{"compound": "Ba2Cu3BiO6", "space_group": "P4/mmm", "system": "neutral Cu vacancy (10-fold site), 48-atom cell", "method": "PBEsol+DMFT", "maximum long-time d-shell magnetic moment in the paramagnetic phase [μ_B]": 0.792, "highest instantaneous on-site magnetic moment of the d electrons [μ_B]": 0.942}
{"compound": "orthorhombic HgS (mercury sulfide)", "space_group": "#62", "method": "PET-OMat-S+D3(BJ) (machine-learned potential)", "G_Hill [GPa]": 11.33, "Young's modulus (Voigt–Reuss–Hill average) [GPa]": 29.03, "VRH Poisson's ratio": 0.281}
{"compound": "CsCl-type RhIn", "space_group": "Pm-3m", "system": "Ru substituting for In, 1 in 16", "method": "r²SCAN-L", "remark": "doubtful: the run may have ended in a false, metastable or unconverged electronic or spin state", "density of electronic states g(E) within roughly 0.4 eV on either side of the Fermi level [states/eV per atom]": 0.635, "net spin magnetic moment per cell [μ_B]": 0.001, "maximum local spin moment [μ_B]": 0.001}
{"compound": "orthorhombic KMgTlSiTe₄", "space_group": "#23", "system": "tellurium-site selenium, site fraction 1/16", "method": "HSE", "a [angstrom]": 7.061, "b lattice parameter [angstrom]": 8.546, "unit-cell edge length c [angstrom]": 8.632, "average bond length at the dopant site (2 nearest neighbors) [angstrom]": 2.452, "relative change in volume per atom [%]": -0.663}
{"compound": "monoclinic K₂Cu₂GeS₄", "space_group": "#13", "system": "germanium-site aluminum, site fraction 1/4", "method": "WC", "remark": "doubtful: it includes the strain energy of another functional's geometry", "substitution energy [eV]": -1.57}
{"compound": "orthorhombic potassium palladium telluride K₂PdTe₂", "space_group": "#71", "method": "PET-OMat-S (machine-learned potential)", "bulk modulus K [GPa]": 23}
{"compound": "orthorhombic intermetallic Sr₂MgAu₄In₃", "space_group": "#21", "method": "GGA-PBEsol", "density of electronic states g(E) within roughly 0.4 eV on either side of the Fermi level [states/eV per atom]": 0.489}
{"compound": "Mn3Fe3Sn2", "space_group": "Pm", "method": "PBEsol+DMFT", "maximum long-time d-shell magnetic moment in the paramagnetic phase [μ_B]": 2.445, "highest instantaneous on-site magnetic moment of the d electrons [μ_B]": 2.922}
{"compound": "triclinic Cd₂SnSe₃S", "space_group": "#1", "method": "GGA-PBEsol", "average electron effective mass [m₀]": 0.10}
{"compound": "orthorhombic cadmium mercury telluride Cd₂HgTe₃(1 0 0) slab", "space_group": "#31", "system": "4.6 Å slab", "method": "r²SCAN", "E_vac − E_CBM [eV]": 3.43}
{"compound": "tetragonal aluminum hafnium niobium oxide AlHfNbO₆", "space_group": "#102", "method": "MACE-MPA-0 (machine-learned potential)", "formation energy [eV/atom]": -3.15}
{"compound": "monoclinic intermetallic MgTa₃Fe₈", "space_group": "#8", "method": "r²SCAN+rVV10", "density of electronic states g(E) within roughly 0.4 eV on either side of the Fermi level [states/eV per atom]": 0.653, "electron spin polarization in an energy window around E_F [%]": 9.44, "maximum local spin moment [μ_B]": 2.449}
{"compound": "Ti2IrSi2", "space_group": "P4/mbm", "system": "(100) surface, 6.1 Å film", "method": "GGA-PBEsol", "surface energy γ [J/m2]": 2.45}
{"compound": "TaV2SnS8", "space_group": "P2/m", "method": "r²SCAN+D3(BJ)-ATM", "density of electronic states g(E) within roughly 0.4 eV on either side of the Fermi level [states/eV per atom]": 0.358, "electron spin polarization in an energy window around E_F [%]": 81.27, "maximum local spin moment [μ_B]": 1.595}
{"compound": "monoclinic Cd₃Zn₂Se₃S₂", "space_group": "#8", "method": "r²SCAN", "computed band gap [eV]": 1.28}
{"compound": "Fe2Ni7", "space_group": "P-31m", "system": "(0001) surface, 12.0 Å film", "method": "BEEF-vdW", "remark": "doubtful: it includes the strain energy of another functional's geometry", "surface energy γ [J/m2]": 1.81}
{"compound": "trigonal titanium tantalum boride Ti₂TaB₆", "space_group": "#162", "system": "neutral hydrogen at an interstitial site, 27-atom cell, μ_i = μ_i(pure element)", "method": "optB88-vdW", "remark": "doubtful: it includes the strain energy of another functional's geometry", "energy of formation [eV]": 2.02}
{"compound": "tetragonal magnesium silicide Mg₅Si₃", "space_group": "#140", "system": "magnesium-site zinc (5-fold site), site fraction 1/40", "method": "r²SCAN", "remark": "doubtful: the cells may differ in a second way, such as a distortion that only some of them made, so their differences needn't come from the stated change", "density of electronic states g(E) within roughly 0.4 eV on either side of the Fermi level [states/eV per atom]": 0.284}
{"compound": "monoclinic strontium calcium indium arsenide Sr₂CaIn₂As₄", "space_group": "#12", "method": "mTASK", "average electron effective mass [m₀]": 0.29}
{"compound": "rhombohedral TlO₃Cl(112̄0) slab", "space_group": "#160", "system": "11.9 Å slab", "method": "GGA-PBEsol", "valence band maximum below the vacuum level [eV]": 6.76}
{"compound": "B2 NiAl", "space_group": "Pm-3m", "system": "Cd substituting for Ni, 1 in 16", "method": "HSE", "substitution energy [eV]": 2.63}
{"compound": "intermetallic NbRhAl₂", "system": "(110)-cut slab, ≈8-Å-thick layer with the outermost Al substituted by Cu, indices in the ordered crystal's lattice basis", "method": "HSE", "density of electronic states g(E) within roughly 0.2 eV on either side of the Fermi level [states/eV per atom]": 0.542}
{"compound": "orthorhombic BaAl₂S₂Se₂", "space_group": "#66", "system": "sulfur-site oxygen, site fraction 1/8", "method": "r²SCAN+D4", "substitution energy [eV]": -1.93}
{"compound": "triclinic Sr₂ZnAsBi", "space_group": "#2", "method": "vdW-DF-cx", "computed gap between the highest occupied and lowest unoccupied levels [eV]": 0.120}
{"compound": "Ti4CSb2", "space_group": "I4/mmm", "system": "(001) surface, 7.0 Å film", "method": "PBEsol+DMFT", "maximum long-time d-shell magnetic moment in the paramagnetic phase [μ_B]": 0.344, "highest instantaneous on-site magnetic moment of the d electrons [μ_B]": 1.662, "m*/m_band": 1.311}
{"compound": "tetragonal vanadium boride V₃B₂(1 0 0) slab", "space_group": "#127", "system": "8.5 Å slab", "method": "r²SCAN", "density of electronic states g(E) within roughly 0.2 eV on either side of the Fermi level [states/eV per atom]": 0.626}
{"compound": "tetragonal FeGa₃ (iron trigallide)", "space_group": "#136", "system": "iron-site tantalum, site fraction 1/8", "method": "optB88-vdW", "remark": "doubtful: it includes the strain energy of another functional's geometry", "substitution energy [eV]": 1.88}
{"compound": "cubic intermetallic TaNi₃", "space_group": "#223", "system": "neutral tantalum-on-nickel antisite, supercell of 32 atoms, under nickel-rich conditions", "method": "PET-OMat-S (machine-learned potential)", "energy of formation [eV]": 2.99}
{"compound": "cubic francium scandium indium chloride Fr₂ScInCl₆", "space_group": "#225", "method": "GGA-PBEsol", "average volume per atom [Å3/atom]": 32.4}
{"compound": "PtNi2B", "space_group": "Cmcm", "system": "neutral Pt-on-B antisite, 24-atom cell, from the pure elements", "method": "r²SCAN", "energy of formation [eV]": 3.83}
{"compound": "monoclinic Cd₄HgSeTe₄", "space_group": "#8", "system": "neutral vacant tellurium site (next to 4 Cd), 30-atom cell, μ_i = μ_i(pure element)", "method": "LDA", "remark": "doubtful: it includes the strain energy of another functional's geometry", "energy of formation [eV]": 3.04}
{"compound": "ScCuPb", "space_group": "P-62m", "method": "GGA-PBEsol", "density of electronic states g(E) within roughly 0.4 eV on either side of the Fermi level [states/eV per atom]": 0.307}